{"formula": "BaAgP", "sg": "#194", "case": "(101̄2) face", "xc": "DFT-r2SCAN", "surface energy per unit area [J/m2]": 0.65}